Computed values

Crystal & Symmetry & System & Theory & Remark & Substitution energy E$_{sub}$ [eV] \\
\hline
wurtzite-stannite Cu$_2$MgSe$_4$Si & - & Sb$_\text{Se}$ (site 1 of 3), 1-in-16 replacement & vdW-DF-cx & doubtful: it includes the strain energy of another functional's geometry & 1.95 \\
Ag$_2$CuPSe$_4$ & I$\bar{4}$, No. 82 & Ge$_\text{P}$, 1-in-5 replacement & r2SCAN+SOC & - & -0.51 \\
ZnSn2 & Fm-3m & Cu substituting for Zn, 1 in 8 & BEEF-vdW & - & -0.10 \\
InNTi$_3$ & Cmmm, No. 65 & B$_\text{N}$, 1-in-6 replacement & DFT-PBEsol & - & 3.23 \\